Q: What does r2SCAN give for a neutral Y-site vacancy in F5SiY3 (space group P-62m) (27-atom simulation cell)?
A: The largest spin moment on one atom is 0.100 μB.

Q: What does PBE give for the (11-20) surface of F6FeLiRb2 (space group P-3m1) (12.1 Å thin film)?
A: The largest spin moment on one atom is 3.911 μB.

Q: What does r2SCAN give for huntite-type B4Fe3O12Y (space group R32) (remark: not the ground state)?
A: The largest spin moment on one atom is 4.198 μB.

Task: estimate the PBEsol result for a Pd substitutional on Li in Ag3I4Li (space group P-43m) (1 out of 4).
Answer: largest spin moment on one atom 0.438 μB

Q: What does PBEsol give for H4Pb2CuO4Cl2 (space group P4mm)?
A: The largest spin moment on one atom is 0.615 μB.

Task: estimate the HSE06 result for As3BrCl2Mn2P2 (space group Cm).
Answer: largest spin moment on one atom 4.348 μB

Q: What does HSE03 give for Ruddlesden–Popper FFeO3Sr2?
A: The largest spin moment on one atom is 4.164 μB.

Q: What does LDA give for the (100) surface of monoclinic NaNiO2 (5.0 Å thin film)?
A: The largest spin moment on one atom is 0.607 μB.